Simulation summary

crystal; space group; system; method; remark; result
a-Si3N4 with an areal density of 4.3 per nm² for NH2 and 4.3 per nm² for NH; -; MoOF4 adsorbed, 1.16 nm² cell; HSE06-D3(BJ)//r2SCAN+rVV10; "not checked against measurements; an electron probably moves on adsorption; one patch of a glass that a learned potential made; the slab has a lower form"; molecular adsorption energy (negative if bound) -1.61 eV
an O vacancy in amorphous In-Ga-Zn oxide (In:Ga:Zn = 5:1:6); -; 162-atom sample no. 1; DD-PBE0; "a learned potential made the glass; not checked against measurements; the highest saddle's energy is only estimated"; long-range migration barrier from the deepest site (charge +2) 1.22 eV
bare amorphous HfO2; -; reaction Hf(Me2amd)* + H(Me2amd)(g) → Hf(Me2amd)2* + H* (on O) (Me2amd = N,N'-dimethylacetamidinate) at a top Hf atom (originally bonded to 5 O), 1.19 nm² cell; ωB97M-V//r2SCAN+rVV10; "not checked against measurements; a state may be metastable; one patch of a glass that a learned potential made"; reaction energy of the ligand's uptake -0.52 eV
5-atom iridium cluster on the (111) surface of rhodium; -; lowest form found, unreacted with the surface; r2SCAN+rVV10; "this method missed its lab check; the program warned about an electronic state; the slab's magnetism may be an artefact"; "binding energy per atom against isolated adatoms (positive if bound) 1.05 eV; energy to detach one atom as an isolated adatom 1.59 eV; energy per atom relative to the bulk metal 1.37 eV; binding energy per atom against free atoms (positive if bound) 6.21 eV; energy to split into adsorbed clusters of 3 and 2 atoms 2.18 eV"
gas-phase ion-pair formation e⁻ + EtOH → OEt⁺ (rearranged) + H⁻ + e⁻; -; parent molecule: ethanol; B2GP-PLYP-D3(BJ)//ωB97X-D3(BJ); not checked against measurements; thermochemical threshold energy at 0 K 10.09 eV
W2NiP3; C2/m; r2SCAN structure, axes b < c < a; PBEsol + Boltzmann transport with a constant mean free path; the same calculation in r2SCAN missed its lab check; "apparent carrier density from the size of the mean Hall coefficient at 295 K 7.46 ×10²² cm⁻³; Hall mobility at 295 K per nm of mean free path 0.390 cm²/(V s)"
clean Si(001)-2×1, with one As atom in the nearest like top site that isn't bonded to the site; -; reaction Si2H6(g) → Si2H5* + H* (dissociative adsorption) at the two atoms of one dimer (bare Si and bare Si), 2.36 nm² cell; r2SCAN+rVV10; -; "zero-point correction to the activation barrier (from the adsorbed state) -0.02 eV; zero-point correction to the transition-state energy (relative to the separated reactants) 0.00 eV; zero-point correction to the adsorption energy before reaction 0.02 eV; zero-point correction to the reaction energy (from the separated reactants to the product) 0.04 eV"
Ni–Os pair (neutral atoms, isolated); -; lowest electronic state found, spin-unrestricted; scalar-relativistic r2SCAN; -; "expectation value of S² (0.35 Å apart) 0.00; expectation value of S² (0.4 Å apart) 0.00; expectation value of S² (0.45 Å apart) 0.00; expectation value of S² (0.5 Å apart) 2.01; expectation value of S² (0.6 Å apart) 2.76; expectation value of S² (0.7 Å apart) 2.10"